Within DD-r²SCANH with spin-orbit coupling, orthorhombic CaZrO3 (Pnma) is found to have a calculated E<sub>gap</sub> of 6.64 eV.
Zr<sub>3</sub>TiO<sub>8</sub> (#7) was studied in DFT-r2SCAN, where its calculated E<sub>gap</sub> equals 3.62 eV.
Within DFT-HSE06, Cs<sub>2</sub>IBrF<sub>2</sub> (#107) is found to have a calculated E<sub>gap</sub> of 3.21 eV.
Nb2W (I4/mmm) was studied in DFT-PBEsol, where its calculated E<sub>gap</sub> equals 0.00 eV.
Li<sub>2</sub>TaNbO<sub>6</sub> (#146) was studied in DFT-HSE06, where its calculated E<sub>gap</sub> equals 5.13 eV.
Within DFT-r2SCAN, rhombohedral PZO (#161) is found to have a calculated E<sub>gap</sub> of 3.53 eV.
Within DFT-HSE06, inverse perovskite rubidium auride oxide is found to have a calculated E<sub>gap</sub> of 1.06 eV.
Within DFT-HSE06, zinc dichloride (#33) is found to have a calculated E<sub>gap</sub> of 5.59 eV.
Within G0W0 with spin-orbit coupling, Ca2Cd2P2Te (R-3m) is found to have a calculated E<sub>gap</sub> of 1.84 eV.
silver(I) nitrate (#161) was studied in DD-RSH-CAM with spin-orbit coupling, where its calculated E<sub>gap</sub> equals 5.67 eV.
Within DFT-HSE06, TlBa<sub>2</sub>NbO<sub>6</sub> (#148) is found to have a calculated E<sub>gap</sub> of 3.71 eV.
Within DFT-HSE06, KNa<sub>3</sub>BaP<sub>2</sub> (#160) is found to have a calculated E<sub>gap</sub> of 1.46 eV.